First-principles data

With DD-r²SCANH, we obtain for MgCdZn2S4 (space group #111) (+2% biaxial strain in the (001) plane, other dimensions held) a calculated bandgap energy of 3.62 eV.